MACE-MPA-0 (machine-learned potential) gives a neutral Zn-on-Hf antisite (Zn$_\text{Hf}$) in YHf$_{2}$Zn$_{6}$ (space group #191) (27-atom cell, from the pure elements) a ΔE$_{f}$ of 1.01 eV.
MACE-MPA-0 (machine-learned potential) predicts that Mn$_{3}$Fe$_{3}$Co$_{5}$Si$_{5}$ (space group #160) has a bulk modulus B$_{0}$ of 195 GPa.
r²SCAN predicts that the (11$\bar{2}$0) facet of Mg$_{2}$PdAl (space group #194) (10.9 Å film) has a mean nearest-neighbor separation of 2.649 Å, an extent of the slab's atomic coordinates along the surface normal of 9.034 Å and a minimum nearest-neighbour distance of 2.406 Å.
PBEsol predicts that Ti$_{2}$WPd$_{3}$Ge$_{3}$ (space group #38) has a near-Fermi-level density of states (DOS, window half-width ≈ 0.4 eV) of 0.744 states/eV per atom.
LDA gives Sn substituting for Al in rhombohedral LaAlO3 (space group R-3c) (1 in 8) (remark: doubtful: it includes the strain energy of another functional's geometry) an energy of substitution of 7.55 eV.
r²SCAN predicts that a neutral Au vacancy (V$_\text{Au}$) in Mg$_{2}$Pt$_{5}$Au (space group #55) (32-atom cell) has an average outward displacement of the defect's nearest neighbors of -0.066 Å and a largest displacement magnitude among host-lattice atoms of 0.183 Å.
HSE06 predicts that a (10$\bar{1}$1)-oriented film of AlP$_{3}$ (about 10 Å thick, with Ga for the outermost Al) has a calculated minimum direct band gap of 1.373 eV.
HSE06 predicts that the (100) facet of Co$_{2}$NiAgAl$_{4}$ (space group #65) (15.1 Å film) has a calculated electronic band gap of 0.00 eV.
LDA predicts that PtNiCu$_{3}$ (space group #44) has a near-Fermi-level density of states (DOS, window half-width ≈ 0.2 eV) of 0.693 states/eV per atom.
HSE06 predicts that the (001) facet of BaHfSe$_{3}$ (space group #63) (5.2 Å film) has a valence band maximum below the vacuum level of 5.21 eV.
PBEsol predicts that the (110) facet of LiScAuAl (space group #216) (6.8 Å film) has an electron work function of 3.34 eV.
Stillinger-Weber (force field) predicts that Cd$_{5}$Hg$_{7}$S$_{12}$ (space group #6) has a G$_{VRH}$ of 30.81 GPa, a polycrystalline Young's modulus (Hill) of 79.88 GPa, a Γ-point frequency of the computational cell's topmost phonon branch of 366.1 cm^-1, a formation energy referenced to the R3m phases of CdS and HgS of 0.032 meV/atom, a Poisson's ratio (Voigt–Reuss–Hill average) of 0.296 and an aggregate compressional wave velocity V$_{P}$ of 4.044 km/s.
LDA gives ordered PbSe$_{0.375}$Te$_{0.125}$S$_{0.5}$ (space group #6) (remark: doubtful: it includes the strain energy of another functional's geometry) a formation energy referenced to the P2/m phases of Pb$_{8}$Se$_{3}$Te$_{5}$ and Pb$_{8}$Se$_{3}$S$_{5}$ of 14.65 meV/atom.
PBEsol predicts that a (11$\bar{2}$0)-oriented film of Mg$_{3}$Pd (about 12 Å thick, with Au for the outermost Mg) has a mean nearest-neighbor separation of 2.629 Å, a separation of the outermost nuclei along the surface normal of 8.892 Å and a separation between a replacement atom and the closest atom in the rest of the thin film of 2.636 Å.
DD-RSH-CAM gives a Pt substitutional on Si (Pt$_\text{Si}$) in MgSiO$_{3}$ post-perovskite (space group #63) (1 in 6) a calculated maximum gap around the Fermi energy of 6.665 eV and a calculated electronic gap between occupied and empty levels of 6.665 eV. Experimentally, undoped MgSiO3 (enstatite, Pbca) has a band gap of 8.8 eV (300 K, normal-incidence specular reflectance).
PBEsol+DMFT gives YMnGeO$_{5}$ (space group #2) a long-time d-shell moment in the paramagnet (maximum over sites) of 3.903 μ_B and a largest instantaneous d-shell magnetic moment of 3.979 μ_B.
HSE06 gives an Al substitutional on Ti (Al$_\text{Ti}$) in δ′-Ti$_{2}$N (25% Al) a near-Fermi-level density of states (DOS, window half-width ≈ 0.4 eV) of 0.250 states/eV per atom.
rMS-RPBEl predicts that the (110) facet of SrZrPt$_{2}$ (space group #123) (9.6 Å film) (remark: doubtful: it includes the strain energy of another functional's geometry) has a surface energy γ of 0.81 J m-2.
LDA gives a Pb substitutional on In (Pb$_\text{In}$) (site 4 of 6) in In$_{6}$AlSb$_{7}$ (space group #8) (1 in 18) (remark: doubtful: it includes the strain energy of another functional's geometry) an energy of substitution of 0.95 eV.
r²SCAN+rVV10 gives ordered LiTa$_{1.75}$Nb$_{1.25}$O$_{8}$ (space group #1) (remark: doubtful) an electron effective mass of 3.84 m0.
PBEsol predicts that the (010) facet of ordered Hg$_{0.5}$Zn$_{0.5}$S$_{0.5}$Se$_{0.5}$ (space group #6) (14.1 Å film) has a surface energy γ of 0.23 J m-2.
r²SCAN gives Mg$_{2}$ZrPt$_{3}$ (space group #164) a near-Fermi-level density of states (DOS, window half-width ≈ 0.4 eV) of 0.458 states/eV per atom.
LDA gives a neutral Al vacancy (V$_\text{Al}$) (5-fold site) in LaAl$_{4}$ (space group #139) (25-atom cell) a near-Fermi-level density of states (DOS, window half-width ≈ 0.4 eV) of 0.469 states/eV per atom.
HSE06 predicts that a neutral As vacancy (V$_\text{As}$) in K$_{3}$BiAs$_{6}$Se$_{12}$ (space group #147) (44-atom cell) has a calculated maximum gap around the Fermi energy of 1.002 eV, a calculated electronic gap between occupied and empty levels of 1.002 eV, a net spin magnetisation per cell of 1 μ_B and a maximum local spin moment of 0.287 μ_B.
optB86b-vdW gives an Au substitutional on Ru (Au$_\text{Ru}$) in La$_{3}$Ru (space group #62) (1 in 8) (remark: doubtful: it includes the strain energy of another functional's geometry) an energy of substitution of -1.03 eV.
HSE06+D3 gives LiAlP$_{2}$S$_{6}$ (space group #15) an atomic volume of 20.7 Å^3/atom.
SevenNet-l3i5 (machine-learned potential) predicts that Lu$_{3}$NiPd$_{2}$Pb$_{3}$ (space group #174) has an atomic volume of 21.7 Å^3/atom.
HSEsol predicts that the (11$\bar{2}$0) facet of Mo$_{2}$CoNi$_{2}$Si$_{4}$ (space group #164) (5.6 Å film) has a calculated electronic band gap of 0.00 eV.
r²SCAN gives the (11$\bar{2}$0) facet of Be$_{6}$NiZn (space group #166) (7.3 Å film) an electron work function of 5.01 eV.
PBEsol gives the (11$\bar{2}$0) facet of ordered Mg$_{0.5}$Hg$_{0.5}$S (space group #166) (5.9 Å film) a valence band maximum below the vacuum level of 5.53 eV.
SOGGA predicts that Ta$_{8}$Ga$_{2}$AlGeC$_{4}$ (space group #44) (remark: doubtful: it includes the strain energy of another functional's geometry) has a heat of formation of -0.57 eV atom⁻¹.
SG4 predicts that a neutral H interstitial in Pt4Au5 (space group I4/mmm) (27-atom cell) has a near-Fermi-level density of states (DOS, window half-width ≈ 0.4 eV) of 0.725 states/eV per atom.